First-principles data

| crystal | symmetry | method | near-Fermi-level density of states (DOS, window half-width ≈ 0.4 eV) [states/eV per atom] |
|---|---|---|---|
| rhombohedral MgCd3Ge8 | R-3m | mBEEF | 0.276 |